formula	case	functional	remark	ΔE_seg, most stable site, referenced to the like site in bulk CuAl₂ (negative for binding) [eV]
Ta substituted on the Cu site at the (211) twin boundary in CuAl₂ (θ phase)	1.36 solutes per nm² of boundary	DFT-PBEsol	not checked against measurements; may include another fault beside the boundary; a lower, rearranged form isn't counted	-0.75